Task: estimate the rMS-RPBEl result for ScPdCuGe₂ (#119) (-3.6% biaxial strain in the (001) plane).
Answer: DOS within ~0.2 eV of EF 0.369 states/eV per atom, energy relative to the unstrained structure 20.86 meV per atom and mean in-plane stress (negative in compression) -5.643 GPa